DFT results

Task: estimate the r2SCAN+rVV10 result for Ag6MgS4 (space group P42/nmc).
Answer: V/N 21 Å³/atom

Q: What does r2SCAN+DMFT at 600 K with a fixed double counting give for ReNi (space group P4/mmm)?
A: The relative change in ρ at one-tenth of the assumed scattering rate is 87 %.

Task: estimate the Meep, on r2SCAN result for Cu4Al7 (space group I4/mmm).
Answer: wire-grid PER at 193 nm 7.5 dB and wire-grid transmission for the passed polarisation at 193 nm 27 %

Task: estimate the r²SCAN result for a (010)-oriented surface of SrNiIn4 (space group Cmcm) (ISPIN = 1).
Answer: E_surf 0.8 J/m²

Q: What does r2SCAN+U give for high-temperature clinopyroxene LiCrSi2O6?
A: The compression modulus is 136 GPa.

Task: estimate the DD-r2SCANH with spin-orbit coupling result for CaZrTi2O7 (space group P-1).
Answer: excess of the smallest direct bandgap over the fundamental bandgap at the DD-r2SCANH level 0.05 eV

Q: What does r²SCAN give for Sc3Rh2Ge3 (space group Cmcm)?
A: The magnetic moment per atom is 0.0 μB/atom.

Task: estimate the r²SCAN result for FeCoP (space group Pnma).
Answer: compression modulus 192 GPa

Q: What does Boltzmann equation in r2SCAN give for In4Sb2Se9 (space group P-3c1)?
A: The coherence fraction κ_C/(κ_P + κ_C) at 300 K from r2SCAN BTE calculations is 54.72 %, the κ_L,max/κ_L,min at 300 K (r2SCAN, BTE) is 1.21, the lattice contribution to the thermal conductivity along the least conducting axis at 300 K, calculated by solving the BTE with the r²SCAN functional is 0.74 W/m-K, the ⟨Γ/ω⟩ (phonon BTE, r2SCAN, 300 K) is 7.99 % and the average lattice thermal conductivity at 300 K from the Boltzmann transport equation with r2SCAN is 0.79 W/m-K.

Task: estimate the r²SCAN result for NdRh2Al10 (space group Cmcm).
Answer: mass density 4.86 g/cm³, E_hull (compound itself excluded from the hull) -30 meV atom⁻¹ and density of states at the Fermi energy 0.28 per eV per atom

Task: estimate the r2SCAN, for the best-conducting or the mean polarisation result for Np2Ni3Si5 (space group Ibam) (remark: above a zero of ε1 at 0.99 eV that is too damped to count).
Answer: lowest plasmon energy (best-conducting or mean polarization) 17.75 eV

Task: estimate the Boltzmann equation in r2SCAN+U result for Sr3Fe2MoO9 (space group P-3c1) (temperature: 300) (remark: without scattering by spins).
Answer: r2SCAN+U direction-averaged lattice thermal conductivity κ_L at 300 K 1.89 W/m-K, lattice thermal conductivity along the least conductive direction at 300 K (BTE, r2SCAN+U) 1.78 W/m-K and r2SCAN+U Boltzmann-transport phonon thermal conductivity anisotropy factor (highest/lowest direction) at T = 300 K 1.19

Q: What does r2SCAN+rVV10 give for Cu2TeS (space group P-4m2)?
A: The rigidity modulus is 19 GPa and the E is 52 GPa.

Q: What does r²SCAN give for a (110)-oriented surface of BaCaTi2O6 (space group P4/mmm)?
A: The E_surf is 1.1 J/m².

Q: What does r2SCAN+rVV10 give for LaRhAl6 (space group P4/mmm)?
A: The V/N is 19 Å³/atom.

Q: What does r2SCAN, with HSE06's ε∞ give for gadolinium molybdate (Gd2Mo3O12) (space group P-42_1m)?
A: The maximum thickness-extensional electromechanical coupling k_t² is 0.1 %, the piezoelectric voltage coefficient g_33 along the direction of its maximum is 26.2 mV m/N, the maximum energy harvesting figure of merit e31,f²/ε is 0.4 GPa and the maximum thickness-shear electromechanical coupling coefficient k² is 1.0 %.

Task: estimate the anisotropic Eliashberg theory in r2SCAN result for HoPt3 (space group Pm-3m).
Answer: superconducting transition temperature from anisotropic Eliashberg theory with the r2SCAN functional 0.0 K

Q: What does GGA-PBEsol give for CaF2-type nickel disilicide?
A: The rigidity modulus is 52 GPa and the E is 142 GPa.

Q: What does the bands' velocities (r2SCAN, with PBEsol's spin-orbit correction) give for W3Si4 (space group I4/mmm)?
A: The unscreened plasma frequency ω_p from the r²SCAN functional is 2.55 eV.

Task: estimate the r²SCAN result for Hf2NbC (space group R-3m).
Answer: V/N 17 Å³/atom

Q: What does r2SCAN+rVV10 give for RbAlTe2 (space group I4/mcm)?
A: The magnetic moment per atom is 0.0 μB/atom.

Q: What does r²SCAN give for Heusler Co2NbAl (space group Fm-3m)?
A: The principal plasma energy ratio ħω_p,mid/ħω_p,max is 1, the solar absorptivity of a planar surface is 49 %, the T_vis (daylight, 10 nm thick film) is 13 %, the localised surface plasmon Q factor (−ε_1/ε_2) for 532 nm light is 0.00, the R(532 nm) is 59 % and the reflectance difference between polarizations at 532 nm is 0 points.

Task: estimate the HSE result for monoclinic disilver carbonate.
Answer: computed energy band gap 1.9 eV
Measurements on it find a band gap of 2.5 eV (monoclinic).

Q: What does r2SCAN+D4 give for a (101)-oriented surface of Hg2GeTe4 (space group I-4) (remark: may be polar)?
A: The E_surf is 0.4 J/m².

Task: estimate the r²SCAN result for Ti4InC2 (space group Cmcm).
Answer: compression modulus 164 GPa

Task: estimate the HSE result for CdAl4O7 (space group C2/c).
Answer: computed E_g (direct) 4.92 eV

Task: estimate the HSE result for Y2Se2S (space group Immm).
Answer: computed energy band gap 1.9 eV

Q: What does r2SCAN+rVV10 give for Cd4BeSe5 (space group I-4)?
A: The compression modulus is 58 GPa.

Q: What does GGA-PBEsol give for a (011)-oriented surface of Y4Ga2O (space group P2_1/m)?
A: The E_surf is 1.1 J/m².

Q: What does HSE give for defect chalcopyrite HgIn2Te4?
A: The computed E_g (direct) is 1.29 eV.
Experimentally, it has a band gap of 0.86 eV (defect chalcopyrite (uncertain), 298 K).

Q: What does isotropic Eliashberg theory in r2SCAN give for CuGa3 (space group Immm)?
A: The isotropic Eliashberg T_c is 2.1 K.

Q: What does r2SCAN+D4 give for CdSb4Te7 (space group P-3m1)?
A: The computed Kane parameter E_p for the transition across the lowest direct bandgap is 0.59 eV.